compound	space group	system	method	work function [eV]
(100)-oriented SrTiIr surface	P4/nmm	thickness t = 6.4 Å	DFT (r2SCAN)	3.23
(11-20)-oriented Ti4NiGaN2 surface	P-6m2	thickness t = 7.4 Å	BEEF-vdW	3.49
(001)-oriented AgAsS surface	Pnma	thickness t = 8.9 Å	HLE17	5.90
(110)-oriented Ti2WRu surface	P4/mmm	thickness t = 6.5 Å	r²SCAN+SOC	4.64